With r2SCAN, we obtain for F migration by the interstitial mechanism in HfSiO4 in I41/amd (path: the lowest for long-range travel along one line, charge +1) (remark: not checked against measurements) a migration barrier of 1.70 eV.
Calculations on the reaction N-H* + WOCl4 → N-WCl4(OH)* on amorphous Si3N4 with 4.3 NH2 and 4.3 NH per nm² (1.16 nm² cell, gas at 10 Pa) with transition-state theory on HSE06-D3(BJ)//r²SCAN+rVV10 (remark: r2SCAN+rVV10 missed its lab check on sticking probabilities; includes a surface proton's move; its edge-sharing tetrahedra may be unusually reactive; one patch of a glass that a learned potential made; other bonds change too; the product can fall back, so it assumes a further step that takes 1 s; the slab has a lower form) yield a log10 of the net rate per site in s⁻¹, ignoring competing reactions (150 °C) of -4.3, a log10 of the net rate per site in s⁻¹, ignoring competing reactions (250 °C) of -3.4, a log10 of the net rate per site in s⁻¹, ignoring competing reactions (350 °C) of -2.8 and a log10 of the net rate per site in s⁻¹, ignoring competing reactions (450 °C) of -2.5.
Calculations on Sr5Sn3 in I4/mcm (r2SCAN-relaxed structure) with HSE06 + Boltzmann transport with a constant mean free path (remark: the same calculation in r2SCAN missed its lab check; the structure isn't fully relaxed; its Fermi surface is small, so slight doping could change this greatly; a component's sign depends on the scattering that is assumed) yield an ordinary weak-field Hall coefficient at 295 K (negative if electron-like) (field along a) of -207 ×10⁻¹⁰ m³/C, an ordinary weak-field Hall coefficient at 295 K (negative if electron-like) (field along c) of -352 ×10⁻¹⁰ m³/C and an ordinary weak-field Hall coefficient at 295 K (negative if electron-like) (averaged over directions) of -255 ×10⁻¹⁰ m³/C.
Calculations on an ordered monolayer of the phosphonic acid C8H19O3P (R-PO(OH)2 → RPO3H* + ½ H2, R = octyl) on clean W(110) single-crystal surface (packing density 3.54 molecules/nm², 1 per supercell) with rev-vdW-DF2 yield a number of gauche bonds in the tails of 0 per cell, a mean number of bonds to the surface of 2 per molecule and a mean bond length from the molecule's O to the surface's W of 2.14 Å.
Calculations on the dissociation of SiO* into O* and Si* on Si-terminated C54 TiSi2(111) with RPBE//rev-vdW-DF2 (remark: not checked against measurements; the surface itself rearranges) yield a reaction energy (each species adsorbed separately) of -0.14 eV.
Calculations on interstitial O in wurtzite GaN in P63mc (charge -1, spin 1/2, about Cs symmetry, nucleus: Ga with 5 N at 1.97 to 2.27 Å, 2.27 Å from the atom with the most spin) with PBEsol on HSE06 geometries (remark: this charge is never the stable one) yield a quadrupole coupling eQVzz/h of ⁶⁹Ga of 9.59 MHz and a net spin on the atom (in its Voronoi cell) of 0.011 electrons.
With r²SCAN+rVV10, we obtain for an F atom (bonded to C; one of 3 alike) of gaseous trifluoroacetylacetone (enol) (Htfac) (isolated-molecule calculation) a bond length F-C of 1.34 Å.
Calculations on the reaction RuF* → Ru* + F* on Ru(0001) precovered with 5.9 N per nm² (1.02 nm² cell) with harmonic transition-state theory on r²SCAN+rVV10//rev-vdW-DF2 (remark: the same calculation in rev-vdW-DF2 missed its lab check on clean surfaces' barriers; the layer rearranges into a higher form than its reference, and a lower one may exist) yield a log10 of the forward rate constant in s⁻¹ (200 °C) of 1.3, a log10 of the forward rate constant in s⁻¹ (300 °C) of 3.2, a log10 of the forward rate constant in s⁻¹ (400 °C) of 4.5 and a log10 of the backward rate constant in s⁻¹ (300 °C, per site at unit coverages) of 10.1.
Calculations on the conversion of HF and SiHF2(SiH3) to SiHF3 and SiH4 in an aqueous medium (1 M undissociated species in pure water, implicit solvent only) with LC-ωPBE-D3(BJ)/SMD//B3LYP-D4 (remark: checked against only a few measurements; the continuum hydrates HF too weakly) yield a Gibbs energy of reaction at 25 °C of -141.0 kJ/mol.
Calculations on Si-site Br (BrSi) in B20 RuSi with HSE06 (remark: this charge state isn't settled) yield a distance from the Br atom to its nearest neighbour, Ru (charge +3) of 2.38 Å, a displacement of the Br atom from the lattice site (charge +3) of 0.03 Å, a distance from the Br atom to its nearest neighbour, Ru (charge -1) of 2.34 Å and a displacement of the Br atom from the lattice site (charge -1) of 0.16 Å.
Calculations on gaseous Mo(NtBu)(NH2)2⁻ (anion of: diamido(tert-butylimido)molybdenum) with ωB97M-V//ωB97X-D3(BJ) yield a ground-state spin multiplicity of 2.
With r²SCAN+rVV10, we obtain for antipolar orthorhombic ZrO2 (space group Pbca) in which aluminum and titanium substitute for 12.5% and 6.25% of the cations, respectively, and 3.12% of the oxygen sites are left empty to compensate (relaxed lattice parameters and positions (zero stress), one Zr26Al4Ti2O62 SQS, no configurational averaging) (remark: not checked against measurements) a shortest edge of the pseudocubic cell of 4.992 Å, a middle edge of the pseudocubic cell of 5.044 Å and a longest edge of the pseudocubic cell of 5.182 Å.
Calculations on breakdown of MoO(C2H5)Cl3 already adsorbed on molybdenum (110) into MoOCl3* and C2H5* with rev-vdW-DF2 (remark: this method puts whole depositions too far uphill) yield a reaction energy (each species adsorbed separately) of -1.20 eV.
Calculations on the gas-phase reaction GeF4(NH2Me) → GeF4 + MeNH2 with ωB97M-V//PBE0-D3(BJ) (remark: not checked against measurements) yield a bond dissociation enthalpy at 298 K of 87.5 kJ/mol, a Gibbs energy of reaction at 298 K and 1 bar of 43 kJ/mol, a Gibbs energy of reaction at 500 K and 1 bar of 11 kJ/mol and a Gibbs energy of reaction at 700 K and 1 bar of -20 kJ/mol.
With HSE06 on r²SCAN geometries, we obtain for an O atom (bonded to 2 In and 2 Zn; 2.66 Å from the defect) at an O vacancy holding two H (charge 0; as two H on metals; the missing O was bonded to 1 In and 3 Zn; nearest metals Zn at 1.9 Å, Zn at 1.9 Å, In at 2.1 Å, Zn at 2.2 Å and In at 3.6 Å) in amorphous In-Ga-Zn oxide (In:Ga:Zn = 5:1:6) (remark: such values missed their lab check; a learned potential made the glass) a quadrupole coupling C_Q of ¹⁷O of 1.40 MHz.
With HSE06 (relaxed in HSE06), we obtain for Cl-doped amorphous In-Ga-O (one Cl_O, In:Ga = 1:1) (at an O site with original Ga–O bond lengths of 1.85, 1.88 and 2.04 Å, EF at the CBM, referenced to ½Cl2 and ½O2) (remark: a learned potential made the glass; not checked against measurements; one site in one model; the ion has left its site, so it's more like an interstitial near a neutral vacancy; includes a lasting rearrangement of the glass) a formation energy (charge -1) of 3.92 eV.